DFT results

ωB97M-V/SMD//B3LYP-D4 with no outer waters gives aqueous [WCl2(OH)3(H2O)]⁻ (octahedral, triplet) an intrinsic atomic orbital charge on W of 1.55 e, a mean intrinsic atomic orbital charge per Cl ligand of -0.61 e, a mean intrinsic atomic orbital charge per hydroxide ligand of -0.49 e, an intrinsic atomic orbital charge on the water ligand of 0.15 e, an intrinsic atomic orbital charge on the most positive H of 0.432 e and a spin population on W of 1.86.